According to rev-vdW-DF2, the step Ir(CH2CHCH2)* + H* ⟶ CH3CHCH2* + Ir* on the Ir(100) slab (remark: the saddle is only one stage's, and another may be higher; DFT didn't follow the whole path; an earlier saddle may be higher) has a stretched Ir-C bond length in the TS geometry (bond breaking) of 2.71 Å, a d(C–H) at the transition state for the incipient bond of 1.45 Å, a magnitude of the TS imaginary frequency with the slab atoms held fixed of 832 1/cm, a net Bader charge of the adsorbate at the transition state of -0.17 e and a ZPE correction to Ea,fwd of -0.03 eV.